{"formula": "Pd4Mg3Al", "sg": "P4/mmm", "case": "P4/mmm order with 50% unlike pairs", "xc": "SevenNet-0 (machine-learned potential)", "energy difference ΔE with respect to the Im-3m ordered configuration [meV atom⁻¹]": -5.688}
{"formula": "Pd3PtCu4", "sg": "#123", "case": "P4/mmm-type order, 33% pairs of dissimilar atoms", "xc": "vdW-DF-cx", "remark": "doubtful: it includes the strain energy of another functional's geometry", "energy difference ΔE with respect to the Im-3m ordered configuration [meV atom⁻¹]": 4.095}